{"compound": "P63/mmc Nd(0001) on Pna21 BeSiN2(100)", "method": "r2SCAN+rVV10", "remark": "this method failed a lab check: work of separation", "work of interfacial separation [J m-2]": 2.71}